Calculated properties

- clean Ir(111), surface Ir atom (bonded to H and 9 Ir, and to Al of the adsorbate; 0.1 Å above the adsorbate-free surface's top heavy atom; one of 3 alike) beside reacted AlH3(NMe3) (split into C3H9AlN (on Ir) and 3 × H (on Ir)), coverage 0.98 per nm²: RPBE ΔSCF on r2SCAN+rVV10 geometries (remark: its lab check passed, but had no case like this; other products may be lower) binding energy of the Ir 4f7/2 photoemission line (zero at the Fermi level, calibrated using one measured line) 60.70 eV, ΔBE(Ir 4f7/2) vs. the substrate peak -0.11 eV